Calculated properties

Sr2PbMgNb2O9 in P-3m1 was studied in PW91 (remark: doubtful: it includes the strain energy of another functional's geometry), where its energy of mixing from Sr3MgNb2O9 and Pb3MgNb2O9 in the P-3m1 structure equals 0.953 meV/atom.